r²SCAN run on half-Heusler ErPtBi finished: net magnetization = 1.0 Bohr magnetons per atom
vdW-DF2 run on Ba2LuAsO6 [Fm-3m] finished: formation energy from the elements = -2.8 eV per atom